Computed values

Q: What does BEEF-vdW on rev-vdW-DF2 geometries give for an ordered monolayer of the alcohol C18H38O (R-OH → RO* + ½ H2, R = octadecyl) on bare Ta(110) substrate (remark: this kind of calculation missed its lab check)?
A: The packing density with the lowest energy per molecule (out of 3.72, 4.35 and 5.21) is 4.35 molecules/nm².

Q: What does r2SCAN+rVV10 on rev-vdW-DF2 geometries give for an ordered monolayer of the alcohol C4H10O (R-OH → RO* + H*, R = butyl, H* on a surface anion) on uncoated MgO(100) substrate (remark: this kind of calculation missed its lab check; at one density or more, protons moved, so the layer isn't quite the equation's product)?
A: The packing density with the lowest energy per molecule (out of 3.25, 3.79 and 4.55) is 3.25 molecules/nm².

Q: What does BEEF-vdW on rev-vdW-DF2 geometries give for an ordered monolayer of the carboxylic acid C12H25NO2 (R-COOH → RCOO* + H*, R = 11-aminoundecyl, H* on a surface anion) on bare m-WO₃(001) surface (remark: this kind of calculation missed its lab check; at one density or more, protons moved, so the layer isn't quite the equation's product)?
A: The packing density with the lowest energy per molecule (out of 1.84 and 3.69) is 3.69 molecules/nm².

Q: What does rev-vdW-DF2 give for an ordered monolayer of the thiol C7H8S (R-SH → RS* + ½ H2, R = benzyl) on uncoated TiN(100) substrate (remark: this kind of calculation missed its lab check)?
A: The packing density with the lowest energy per molecule (out of 3.2, 3.74 and 4.48) is 3.74 molecules/nm².

Q: What does rev-vdW-DF2 give for an ordered monolayer of the phosphonic acid C12H27O3P (R-PO(OH)2 → RPO3H* + H*, R = dodecyl, H* on a surface anion) on uncoated RuO₂(110) substrate (remark: this kind of calculation missed its lab check; r2SCAN+rVV10's magnetism here may be an artefact; at one density or more, not every molecule is bonded to the surface; at one density or more, protons moved, so the layer isn't quite the equation's product; at one density or more, without spin, though the layer may be magnetic; at one density or more, a proton has passed between the heads, so the equation gives their average form)?
A: The packing density with the lowest energy per molecule (out of 2.55, 3.4 and 5.1) is 2.55 molecules/nm².

Q: What does r2SCAN+rVV10 on rev-vdW-DF2 geometries give for an ordered monolayer of the alcohol C18H38O (R-OH → RO* + H*, R = octadecyl, H* on a surface anion) on bare SnO₂(110) in the rutile structure (remark: this kind of calculation missed its lab check; sensitive to the slab's thickness; at one density or more, protons moved, so the layer isn't quite the equation's product)?
A: The packing density with the lowest energy per molecule (out of 2.33, 3.11 and 4.66) is 2.33 molecules/nm².

Q: What does optB88-vdW on rev-vdW-DF2 geometries give for an ordered monolayer of the phosphonic acid C10H6F17O3P (R-PO(OH)2 → RPO3H* + ½ H2, R = 1H,1H,2H,2H-perfluorodecyl) on bare Ti(0001) (remark: this kind of calculation missed its lab check; r2SCAN+rVV10's magnetism here may be an artefact; at one density or more, a packing with broken molecules is lower, so the layer may not last; at one density or more, without spin, though the layer may be magnetic; at one density or more, a packing that reacted further is lower, so the layer may not last)?
A: The packing density with the lowest energy per molecule (out of 2.25, 2.69 and 3.37) is 2.25 molecules/nm².

Task: estimate the optB88-vdW on rev-vdW-DF2 geometries result for an ordered monolayer of the carboxylic acid C9H18O2 (R-COOH → RCOO* + H*, R = octyl, H* on a surface anion) on bare rutile GeO2(110) (remark: this kind of calculation missed its lab check; sensitive to the slab's thickness; at one density or more, protons moved, so the layer isn't quite the equation's product).
Answer: packing density with the lowest energy per molecule (out of 2.8, 3.74 and 4.2) 3.74 molecules/nm²

Q: What does r2SCAN+rVV10 on rev-vdW-DF2 geometries give for an ordered monolayer of the amine C6H7N (R-NH2 → RNH2*, R = phenyl) on pristine (010) surface of β-Ga₂O₃ (remark: this kind of calculation missed its lab check)?
A: The packing density with the lowest energy per molecule (out of 1.46, 2.91 and 4.37) is 1.46 molecules/nm².

Task: estimate the BEEF-vdW on rev-vdW-DF2 geometries result for an ordered monolayer of the carboxylic acid C9H18O2 (R-COOH → RCOO* + ½ H2, R = octyl) on uncoated TiC(100) substrate (remark: this kind of calculation missed its lab check).
Answer: packing density with the lowest energy per molecule (out of 3.57, 4.29 and 5.36) 4.29 molecules/nm²

Task: estimate the r2SCAN+rVV10 on rev-vdW-DF2 geometries result for an ordered monolayer of the alcohol C4H10O (R-OH → RO* + ½ H2, R = butyl) on bare Au(111) (remark: this kind of calculation missed its lab check; without the herringbone reconstruction).
Answer: packing density with the lowest energy per molecule (out of 3.92, 4.58 and 5.49) 4.58 molecules/nm²

Task: estimate the r2SCAN+rVV10 on rev-vdW-DF2 geometries result for an ordered monolayer of the sulfonic acid C8H18O3S (R-SO3H → RSO3* + H*, R = octyl, H* on a surface anion) on bare GaN(10-10) (remark: this kind of calculation missed its lab check).
Answer: packing density with the lowest energy per molecule (out of 2.43, 3.04 and 4.06) 3.04 molecules/nm²

Q: What does optB88-vdW on rev-vdW-DF2 geometries give for an ordered monolayer of C6H6O (R-OH → RO* + H*, R = phenyl, H* on a surface anion) on bare w-ZnO(101̄0) (remark: this kind of calculation missed its lab check)?
A: The packing density with the lowest energy per molecule (out of 2.39, 2.98 and 3.98) is 2.98 molecules/nm².

Q: What does BEEF-vdW on rev-vdW-DF2 geometries give for an ordered monolayer of the amine C8H19N (R-NH2 → RNH2*, R = octyl) on bare Rh(111) (remark: this kind of calculation missed its lab check)?
A: The packing density with the lowest energy per molecule (out of 4.02, 4.6 and 5.36) is 4.02 molecules/nm².

Q: What does BEEF-vdW on rev-vdW-DF2 geometries give for an ordered monolayer of the phosphonic acid C11H23O3P (R-PO(OH)2 → RPO3H* + ½ H2, R = undec-10-enyl) on bare W(110) substrate (remark: this kind of calculation missed its lab check)?
A: The packing density with the lowest energy per molecule (out of 3.54, 4.04 and 4.72) is 4.72 molecules/nm².

Q: What does r2SCAN+rVV10 on rev-vdW-DF2 geometries give for an ordered monolayer of the alkyne C10H18 (R-C≡CH → RCC* + ½ H2, R = octyl) on bare Ag(111) substrate (remark: this kind of calculation missed its lab check)?
A: The packing density with the lowest energy per molecule (out of 3.97, 4.63 and 5.56) is 4.63 molecules/nm².

Q: What does BEEF-vdW on rev-vdW-DF2 geometries give for an ordered monolayer of the carboxylic acid C12H25NO2 (R-COOH → RCOO* + ½ H2, R = 11-aminoundecyl) on bare Mo(110) substrate (remark: this kind of calculation missed its lab check; at one density or more, a carboxylate has bent over, and binds through its carbon too)?
A: The packing density with the lowest energy per molecule (out of 3.58, 4.09 and 4.77) is 3.58 molecules/nm².

Q: What does r2SCAN+rVV10 on rev-vdW-DF2 geometries give for an ordered monolayer of the phosphonic acid C7H9O3P (R-PO(OH)2 → RPO3H* + ½ H2, R = benzyl) on uncoated NiAl(110) substrate (remark: this kind of calculation missed its lab check)?
A: The packing density with the lowest energy per molecule (out of 3.46 and 4.33) is 3.46 molecules/nm².

Q: What does optB88-vdW on rev-vdW-DF2 geometries give for an ordered monolayer of the sulfonic acid C8H18O3S (R-SO3H → RSO3* + ½ H2, R = octyl) on bare Pt(111) substrate (remark: this kind of calculation missed its lab check; at one density or more, includes a rearrangement of the surface)?
A: The packing density with the lowest energy per molecule (out of 3.75, 4.28 and 5) is 4.28 molecules/nm².

Q: What does BEEF-vdW on rev-vdW-DF2 geometries give for an ordered monolayer of the alkyne C6H10 (C-H* + R-C≡CH → C-CH=CHR*, R = butyl) on H-terminated (111) face of diamond, one H on every top C atom (remark: this kind of calculation missed its lab check)?
A: The packing density with the lowest energy per molecule (out of 3.65, 4.56 and 5.21) is 4.56 molecules/nm².

Q: What does BEEF-vdW on rev-vdW-DF2 geometries give for an ordered monolayer of the carboxylic acid C12H25NO2 (R-COOH → RCOO* + H*, R = 11-aminoundecyl, H* on a surface anion) on bare rutile TiO2(110) (remark: this kind of calculation missed its lab check; sensitive to the slab's thickness; at one density or more, not every molecule is bonded to the surface; at one density or more, protons moved, so the layer isn't quite the equation's product)?
A: The packing density with the lowest energy per molecule (out of 2.61, 3.49 and 5.23) is 2.61 molecules/nm².

Q: What does rev-vdW-DF2 give for an ordered monolayer of the carboxylic acid C5H10O2 (R-COOH → RCOO* + H*, R = butyl, H* on a surface anion) on uncoated AlN(101̄0) substrate (remark: this kind of calculation missed its lab check)?
A: The packing density with the lowest energy per molecule (out of 2.59, 3.24 and 4.32) is 2.59 molecules/nm².

Task: estimate the rev-vdW-DF2 result for an ordered monolayer of the carboxylic acid C11H5F17O2 (R-COOH → RCOO* + H*, R = 1H,1H,2H,2H-perfluorodecyl, H* on a surface anion) on bare tetragonal SrTiO3(001), TiO2-ended (remark: this kind of calculation missed its lab check).
Answer: packing density with the lowest energy per molecule (out of 1.65, 2.2 and 3.3) 1.65 molecules/nm²

Q: What does optB88-vdW on rev-vdW-DF2 geometries give for an ordered monolayer of the carboxylic acid C7HF5O2 (R-COOH → RCOO* + ½ H2, R = pentafluorophenyl) on bare Al(111) substrate (remark: this kind of calculation missed its lab check)?
A: The packing density with the lowest energy per molecule (out of 2.9, 3.63 and 4.15) is 4.15 molecules/nm².

Q: What does rev-vdW-DF2 give for an ordered monolayer of the phosphonic acid C12H24F3O3P (R-PO(OH)2 → RPO3H* + ½ H2, R = 12,12,12-trifluorododecyl) on bare Ir(111) substrate (remark: this kind of calculation missed its lab check)?
A: The packing density with the lowest energy per molecule (out of 3.14, 3.93 and 4.49) is 3.93 molecules/nm².

Q: What does rev-vdW-DF2 give for an ordered monolayer of the alcohol C12H26O (R-OH → RO* + H*, R = dodecyl, H* on a surface anion) on Al₂O₃(11̄02) (α phase, clean surface) (remark: this kind of calculation missed its lab check)?
A: The packing density with the lowest energy per molecule (out of 2.74 and 4.11) is 4.11 molecules/nm².

Q: What does r2SCAN+rVV10 on rev-vdW-DF2 geometries give for an ordered monolayer of the carboxylic acid C12H25NO2 (R-COOH → RCOO* + ½ H2, R = 11-aminoundecyl) on bare Ru(0001) (remark: this kind of calculation missed its lab check)?
A: The packing density with the lowest energy per molecule (out of 3.97, 4.54 and 5.29) is 4.54 molecules/nm².

Task: estimate the BEEF-vdW on rev-vdW-DF2 geometries result for an ordered monolayer of the carboxylic acid C5H10O2 (R-COOH → RCOO* + ½ H2, R = butyl) on bare Re(0001) substrate (remark: this kind of calculation missed its lab check).
Answer: packing density with the lowest energy per molecule (out of 3.81, 4.36 and 5.08) 5.08 molecules/nm²

Q: What does optB88-vdW on rev-vdW-DF2 geometries give for an ordered monolayer of the thiol C8H18S (R-SH → RS* + ½ H2, R = octyl) on clean Ta-terminated θ-TaN(0001) (remark: this kind of calculation missed its lab check)?
A: The packing density with the lowest energy per molecule (out of 3.84, 4.48 and 5.38) is 4.48 molecules/nm².

Q: What does r2SCAN+rVV10 on rev-vdW-DF2 geometries give for an ordered monolayer of the amine C10H6F17N (R-NH2 → RNH2*, R = 1H,1H,2H,2H-perfluorodecyl) on bare WC(0001), ending in W (remark: this kind of calculation missed its lab check)?
A: The packing density with the lowest energy per molecule (out of 2.28, 2.73 and 3.42) is 3.42 molecules/nm².

Q: What does r2SCAN+rVV10 on rev-vdW-DF2 geometries give for an ordered monolayer of the alkene C8H8 (Ge-H* + R-CH=CH2 → Ge-CH2CH2R*, R = phenyl) on H-terminated Ge(111) (one H per surface Ge atom) (remark: this kind of calculation missed its lab check)?
A: The packing density with the lowest energy per molecule (out of 3.61 and 4.81) is 3.61 molecules/nm².

Q: What does BEEF-vdW on rev-vdW-DF2 geometries give for an ordered monolayer of the thiol C8H18S (R-SH → RS* + H*, R = octyl, H* on a surface anion) on bare hexagonal La2O3(0001) (remark: this kind of calculation missed its lab check; at one density or more, includes a rearrangement of the surface)?
A: The packing density with the lowest energy per molecule (out of 2.99, 3.74 and 4.99) is 3.74 molecules/nm².